Computed values

Q: What does GGA-PBEsol give for orthorhombic BrCo2Li5S4 (Imm2, #44) (remark: doubtful: the gap is so narrow that the bands may be crossed or inverted)?
A: The calculated minimum vertical band gap is 0.111 eV.

Q: What does r²SCAN give for AgCuSe2 (P21/c)?
A: The calculated electronic band gap is 0.00 eV.

Task: estimate the AM05 result for hexagonal scandium phosphide (P63/mmc, #194) (starting from the wurtzite structure).
Answer: near-Fermi-level density of states (DOS, window half-width ≈ 0.2 eV) 0.073 states/eV per atom and total energy with respect to the NiAs structure type 143.4 meV/atom

Task: estimate the r²SCAN result for monoclinic Ag4Cu3Pd (C2/m, #12).
Answer: near-Fermi-level density of states (DOS, window half-width ≈ 0.2 eV) 0.259 states/eV per atom

Experimentally, unstrained BaAl2O4 (P63) has a band gap of 5.8 eV (approximate).
Task: estimate the AK13 result for paraelectric barium monoaluminate (-1.2% [0001] uniaxial strain).
Answer: calculated minimum vertical band gap 6.869 eV

Task: estimate the optB88-vdW result for trigonal C7Si9 (P3m1, #156).
Answer: near-Fermi-level density of states (DOS, window half-width ≈ 0.4 eV) 0.199 states/eV per atom

Task: estimate the SevenNet-0 (machine-learned potential) result for tetragonal ordered InAs0.875Sb0.125 (P-4m2, #115) (remark: without LO-TO splitting).
Answer: ω_max(Γ) 195 cm^-1

When Co2Nb (Fd-3m) is measured, a = 6.75 Å (MgCu2 type (C15)).
Q: What does r²SCAN give for C15 Co2Nb (Fd-3m, #227)?
A: The cell length a is 6.670 Å, the ρ_calc is 9.434 g/cm^3, the average nearest-neighbor distance is 2.494 Å, the minimum first-shell coordination distance d_min of Co is 2.358 Å and the distance from Co to its farthest first-shell neighbor is 2.358 Å.

Q: What does GGA-PBEsol give for TaRh (P4/nmm)?
A: The lowest optical phonon frequency at Γ (imaginary shown as negative) is 120.4 cm^-1.

Task: estimate the PET-OMat-S (machine-learned potential) result for orthorhombic Ag3Se4Te (Cmmm, #65) (+1% [001] uniaxial strain) (remark: doubtful: the cells may differ in a second way, such as a distortion that only some of them made, so their differences needn't come from the stated change).
Answer: elastic strain energy -4.970 meV/atom and uniaxial stress σ (positive in tension) 0.371 GPa

Q: What does vdW-DF2 give for tetragonal GeN4Y2Zn (I-42m, #121)?
A: The lowest optical phonon frequency at Γ (imaginary shown as negative) is 103.9 cm^-1.

Q: What does LAK give for orthorhombic ordered InP0.2As0.8 (Imm2, #44)?
A: The calculated electronic band gap is 0.71 eV.